Computed values

Crystal  Symmetry  Case  Theory  Remark  Lattice thermal conductivity κL (300 K, 1e17 defects/cm³) [W/m-K]  Lattice thermal conductivity (LTC) with 1 × 10^18 defects/cm^3 at T = 300 K [W/m-K]  Phonon contribution to the thermal conductivity at 300 K with 1 × 10¹⁹ defects per cm³ [W/m-K]  κ_latt(300 K) at a defect concentration of 1×10²⁰ cm⁻³ [W/m-K]
4H-SiC  P63mc  I on C's site, 4H polytype, hexagonal (h) C site, charge +3, no free-carrier scattering, averaged over directions  PBEsol (partly with r²SCAN force constants) + T-matrix and Boltzmann transport  the same calculation in r2SCAN missed its lab check on dopants that give free carriers; the defect's scattering is probably a little low; from a small supercell, whose images affect the defect strongly  418  381  282  130